Calculated properties

crystal & case & theory & polar angle θ of the displacement relative to c (defect Be) [°] \\
\hline
GaN & As–Be complex (As_N–Be_i), charge +2, Cs symmetry, local vibrational mode: the 4th highest of 7, in a phonon gap & DFT (r2SCAN) & 9 \\